## Sc6Sb5Se (C2/m, monoclinic)
DFT-r2SCAN results
density: 5.39 g/cm³
energy above competing phases: 3 meV/atom
cohesive energy: 4.53 eV/atom
states at Fermi level: 0.229 per eV per atom

## CuGaSnSe4 (I-4)
r2SCAN+rVV10 results
density: 5.49 g/cm³
energy above competing phases: 12 meV/atom
cohesive energy: 3.56 eV/atom
measured: CuGaSnSe4 (tetragonal): density = 5.42 g/cm³ (calculated from X-ray cell)

## Magnéli phase V6O11
r2SCAN+U results
density: 4.65 g/cm³
energy above competing phases: 0 meV/atom

## Nb2Te (P4/nmm)
rev-vdW-DF2 results
density: 8.08 g/cm³
energy above competing phases: 8 meV/atom
states at Fermi level: 0.86 per eV per atom

## SnBi4Te7 (P-3m1, trigonal)
r2SCAN+rVV10 results
density: 7.42 g/cm³
energy above competing phases: 1 meV/atom
cohesive energy: 2.87 eV/atom

## Ba4OF6 (P-42m, tetragonal)
DFT-r2SCAN results
density: 4.79 g/cm³
energy above competing phases: 82 meV/atom
cohesive energy: 5.32 eV/atom

## Al2MnSi (P6_3/mmc, hexagonal)
DFT-r2SCAN results
density: 4.17 g/cm³
energy above competing phases: 58 meV/atom
cohesive energy: 3.96 eV/atom
states at Fermi level: 0.30 per eV per atom

## θ-aluminium oxide
r2SCAN+rVV10 results
density: 3.64 g/cm³
energy above competing phases: 30 meV/atom
cohesive energy: 6.55 eV/atom
measured: density = 3600 kg/m³ (θ, approximate value); Al2O3 (phase not stated): cohesive energy = 3081.9 kJ/mol (atomization enthalpy from thermochemical formation enthalpies)

## PdP2 (C2/c)
DFT-r2SCAN results
density: 5.52 g/cm³
energy above competing phases: -166 meV/atom
cohesive energy: 4.12 eV/atom
measured: density = 5.631 g/cm³ (monoclinic, single crystal, X-ray density, single-crystal X-ray diffraction)

## KMgAs (P4/nmm)
r2SCAN+rVV10 results
density: 2.91 g/cm³
energy above competing phases: -125 meV/atom
cohesive energy: 2.79 eV/atom

## AlSe2H (Pm, monoclinic)
DFT-r2SCAN results
density: 3.32 g/cm³
energy above competing phases: 4 meV/atom
cohesive energy: 3.38 eV/atom

## NiMgGe2O6 (R3, rhombohedral)
r2SCAN+U results
density: 5.57 g/cm³
energy above competing phases: 16 meV/atom